{"compound": "N on O's site with added H near the interface of amorphous Al2O3 on amorphous InGa3Zn2O8", "system": "0.2 Å into the amorphous InGa3Zn2O8 from interface 1", "method": "r2SCAN meta-GGA", "remark": "one site in one model; a nearby site is lower; a lower state of another sort isn't counted; includes a wider rearrangement of the stack; an unsure charge correction; the passivant doesn't stay bonded at the defect; its depth differs with its charge; not checked against measurements", "binding energy (positive if bound) relative to interstitial H 5.5 Å into the amorphous InGa3Zn2O8 (Fermi level at the VBM of amorphous InGa3Zn2O8) [eV]": 0.03}